Q: What does SCAN give for Ti3Ge4Si2 (space group C222, no. 21) (remark: doubtful: it includes the strain energy of another functional's geometry)?
A: The E_form is -0.5 eV atom⁻¹.

Q: What does optB88-vdW give for Ta2Se (space group P4/nmm)?
A: The min. optical phonon freq. at Γ (imag. as negative) is 41.61 cm^-1.

Task: estimate the HSE06 result for MgCd3Te4 (space group P3m1).
Answer: calculated Eg (direct) 1.837 eV

Q: What does r2SCAN give for Ti5Mo (space group P4/mmm, no. 123)?
A: The calculated VBM–CBM gap is 0.0 eV.

Task: estimate the WC result for ordered Cs0.5Na0.5CdSb (space group P-3m1, no. 164).
Answer: E_form -0.4 eV atom⁻¹

Task: estimate the PBEsol result for In5GaAl2O12 (space group P1).
Answer: static dielectric constant ε0 12

Q: What does PBEsol give for MgYIr2Ge2 (space group P-3m1)?
A: The DOS within ~0.2 eV of EF is 0.426 states/eV per atom, the VRH shear modulus G is 56.37 GPa, the Young's modulus E in the Hill approximation is 147.3 GPa, the second-order elastic constant C11 is 252.2 GPa, the second-order elastic constant C12 is 107.1 GPa and the second-order elastic constant C13 is 71.66 GPa.

Q: What does r2SCAN give for Ta2Ru2PtCo3 (space group C2/m, no. 12)?
A: The mean atomic volume is 13 Å^3/atom.